Simulation summary

NbNaN₂ (space group R3̄m, No. 166) by LDA (remark: doubtful: it includes the strain energy of another functional's geometry) → heat of formation -1.12 eV per atom
SbO2 (space group P42/mnm) by MS2 (remark: doubtful: it includes the strain energy of another functional's geometry) → heat of formation -1.34 eV per atom; vs experimental value: Sb2O4 (cervantite, Pna21): formation enthalpy = -907.5 kJ/mol (298.15 K)
AlScLi₂O₄ (space group P3̄m1, No. 164) by SevenNet-0 (machine-learned potential) → heat of formation -2.65 eV per atom
TiCoSi (space group P-62m) by PBEsol → heat of formation -0.86 eV per atom
PbAgSc₄ (space group P6̄m2, No. 187) by SevenNet-0 (machine-learned potential) → heat of formation -0.31 eV per atom
Nb3HfO8 (space group C222) by r2SCAN (remark: doubtful: it includes the strain energy of another functional's geometry) → heat of formation -2.96 eV per atom
ScB₄N₅ (space group R3m, No. 160) by SevenNet-0 (machine-learned potential) → heat of formation -0.95 eV per atom
PbFe2HfO6 (space group R32) by RPBE (remark: doubtful: it includes the strain energy of another functional's geometry) → heat of formation -1.38 eV per atom